First-principles data

HSEsol run on monoclinic ordered WS₁.₅Se₀.₅ in P2₁/m, sheet, 1 layer finished: computed energy gap = 2.29 eV
DFT (PBEsol) run on tetragonal Nb₅AlSn₂ (101) surface in I4/mcm, 11.6 Å film finished: computed energy gap = 0.00 eV
DFT-LDA run on Ti4GeN2O in Amm2 finished: computed energy gap = 0.00 eV
hybrid DFT (HSE06) run on Ba₃Al₂GeSi, (100) film, about 11 Å thick (on the ordered crystal's own axes), with Cd for the outermost Al finished: computed energy gap = 0.00 eV
HISS run on cubic Rh₂NiAl in Fm-3m finished: computed energy gap = 0.00 eV
hybrid DFT (HSE06) run on HfZr4N in P-1 finished: computed energy gap = 0.00 eV
HISS+SOC run on monoclinic ordered ScNbFeSi₀.₅Ge₁.₅ in Cm finished: computed energy gap = 0.00 eV
DFT (PBEsol) run on trigonal CsScCdBr₆ (11-20) surface in P312, 10.5 Å film finished: computed energy gap = 2.82 eV
hybrid DFT (HSE06) run on tetragonal ZrFe₄Ge₂ in P4₂/mnm finished: computed energy gap = 0.00 eV
HISS run on tetragonal Fe₃CoNi in P4mm finished: computed energy gap = 0.00 eV
DFT (PBEsol) run on hexagonal La₃Rh₂AgIn₃ (10-10) surface in P-62m, 13.1 Å film finished: computed energy gap = 0.00 eV
DFT (PBEsol) run on tetragonal Zr₂Nb₂Pd (101) surface in I4/mmm, 13.1 Å film finished: computed energy gap = 0.00 eV